{"compound": "Co₂PdNi intermetallic", "space_group": "I4̄m2", "system": "(100) face, 5.4 Å thick film", "method": "HSE06 hybrid DFT", "remark": "doubtful: the cells may be in different spin or electronic states, so their differences needn't come from the stated change", "near-Fermi-level density of states (DOS, window half-width ≈ 0.2 eV) [states/eV per atom]": 0.216, "spin polarization near the Fermi level [%]": 8.16, "highest spin moment of any atom [Bohr magnetons]": 2.392}
{"compound": "Au₂CuSn₃ intermetallic", "space_group": "P6₃22", "system": "(112̄0) face, 3.7 Å thick film", "method": "DFT (PBEsol)", "near-Fermi-level density of states (DOS, window half-width ≈ 0.2 eV) [states/eV per atom]": 0.459}
{"compound": "AuCu₄ intermetallic", "space_group": "I4/mmm", "method": "r2SCAN+D4", "near-Fermi-level density of states (DOS, window half-width ≈ 0.2 eV) [states/eV per atom]": 0.283}
{"compound": "RuIr₃ intermetallic", "space_group": "P4/mmm", "system": "(110) face, 7.6 Å thick film", "method": "r2SCAN+SOC", "near-Fermi-level density of states (DOS, window half-width ≈ 0.2 eV) [states/eV per atom]": 1.299}
{"compound": "μ-Fe₆Ta₇(101̄1)", "system": "8.4 Å thick film", "method": "DFT (PBEsol)", "near-Fermi-level density of states (DOS, window half-width ≈ 0.2 eV) [states/eV per atom]": 1.305, "spin polarization near the Fermi level [%]": -13.03, "highest spin moment of any atom [Bohr magnetons]": 2.140}
{"compound": "RhCo₄Ga₅ intermetallic", "space_group": "P4/mmm", "method": "DFT-LDA", "near-Fermi-level density of states (DOS, window half-width ≈ 0.2 eV) [states/eV per atom]": 0.600, "highest spin moment of any atom [Bohr magnetons]": 0.005}
{"compound": "NbRhNi intermetallic", "space_group": "Amm2", "system": "(010) face, 3.6 Å thick film", "method": "DFT (PBEsol)", "near-Fermi-level density of states (DOS, window half-width ≈ 0.2 eV) [states/eV per atom]": 0.908}
{"compound": "Ti2BN", "space_group": "Cmcm", "system": "(001) surface, 6.0 Å film", "method": "DFT (PBEsol)", "near-Fermi-level density of states (DOS, window half-width ≈ 0.2 eV) [states/eV per atom]": 0.487}
{"compound": "IrAg₂Zn₈ intermetallic", "space_group": "Immm", "system": "(001) face, 11.4 Å thick film", "method": "DFT-LDA", "remark": "doubtful", "near-Fermi-level density of states (DOS, window half-width ≈ 0.2 eV) [states/eV per atom]": 0.330}
{"compound": "IrCo₄ intermetallic", "space_group": "I4/m", "system": "(110) face, 7.9 Å thick film", "method": "r2SCAN meta-GGA", "near-Fermi-level density of states (DOS, window half-width ≈ 0.2 eV) [states/eV per atom]": 0.824, "spin polarization near the Fermi level [%]": -57.76, "highest spin moment of any atom [Bohr magnetons]": 2.196}
{"compound": "hafnium titanium molybdenum nitride HfTi₄MoN₆", "space_group": "C2/m", "system": "(100) face, 4.5 Å thick film", "method": "DFT (PBEsol)", "near-Fermi-level density of states (DOS, window half-width ≈ 0.2 eV) [states/eV per atom]": 0.567}
{"compound": "ordered Ta₀.₅Nb₁.₅C(100)", "space_group": "Pmn2₁", "system": "9.2 Å thick film", "method": "HSE06 hybrid DFT", "near-Fermi-level density of states (DOS, window half-width ≈ 0.2 eV) [states/eV per atom]": 0.378}
{"compound": "PdS", "space_group": "P63/mmc", "method": "DFT (PBEsol)", "near-Fermi-level density of states (DOS, window half-width ≈ 0.2 eV) [states/eV per atom]": 0.501, "mean carrier speed at the Fermi energy [10⁵ m/s]": 3.556}
{"compound": "Ta₅Pt intermetallic", "space_group": "C2/m", "method": "HISS", "near-Fermi-level density of states (DOS, window half-width ≈ 0.2 eV) [states/eV per atom]": 0.441}
{"compound": "UAu₂Al₂ intermetallic", "space_group": "Cmme", "system": "(110) face, 8.5 Å thick film", "method": "rVV10", "remark": "not the ground state", "near-Fermi-level density of states (DOS, window half-width ≈ 0.2 eV) [states/eV per atom]": 1.172, "spin polarization near the Fermi level [%]": 45.50}
{"compound": "RuCo₂Ag intermetallic", "space_group": "P3m1", "system": "(112̄0) face, 7.9 Å thick film", "method": "mBEEF", "near-Fermi-level density of states (DOS, window half-width ≈ 0.2 eV) [states/eV per atom]": 0.714, "spin polarization near the Fermi level [%]": -17.60, "highest spin moment of any atom [Bohr magnetons]": 2.043}
{"compound": "barium iridium germanide BaIrGe", "space_group": "P2₁3", "system": "(001) face, 10.1 Å thick film", "method": "HSE06 hybrid DFT", "near-Fermi-level density of states (DOS, window half-width ≈ 0.2 eV) [states/eV per atom]": 0.358}
{"compound": "manganese rhodium cobalt silicide MnRhCoSi", "space_group": "F4̄3m", "system": "(110) face, 8.1 Å thick film", "method": "DFT (PBEsol)", "near-Fermi-level density of states (DOS, window half-width ≈ 0.2 eV) [states/eV per atom]": 0.662, "spin polarization near the Fermi level [%]": 14.63, "highest spin moment of any atom [Bohr magnetons]": 3.698}
{"compound": "Sc₃SiSe₂(100)", "space_group": "Immm", "system": "7.6 Å thick film", "method": "r2SCAN meta-GGA", "near-Fermi-level density of states (DOS, window half-width ≈ 0.2 eV) [states/eV per atom]": 0.495}
{"compound": "Pt2Pd3Zn2", "space_group": "C2/m", "system": "(100) surface, 13.1 Å film", "method": "mBEEF", "near-Fermi-level density of states (DOS, window half-width ≈ 0.2 eV) [states/eV per atom]": 0.769}
{"compound": "La₆InSn₂ intermetallic", "space_group": "P6̄2m", "system": "(101̄0) face, 15.0 Å thick film", "method": "DFT-LDA", "near-Fermi-level density of states (DOS, window half-width ≈ 0.2 eV) [states/eV per atom]": 1.540}
{"compound": "TaNb₂Mo₃ intermetallic", "space_group": "P4/mmm", "method": "r2SCAN meta-GGA", "near-Fermi-level density of states (DOS, window half-width ≈ 0.2 eV) [states/eV per atom]": 0.598}
{"compound": "tantalum tungsten carbide Ta₂WC₃", "space_group": "I4/mmm", "method": "r2SCAN meta-GGA", "near-Fermi-level density of states (DOS, window half-width ≈ 0.2 eV) [states/eV per atom]": 0.364}
{"compound": "TiFe₂Rh intermetallic", "space_group": "F4̄3m", "system": "(110) face, 4.2 Å thick film", "method": "PBEsol+SOC", "remark": "doubtful", "near-Fermi-level density of states (DOS, window half-width ≈ 0.2 eV) [states/eV per atom]": 0.967, "highest spin moment of any atom [Bohr magnetons]": 2.713, "largest orbital moment magnitude on any atom [Bohr magnetons]": 0.055}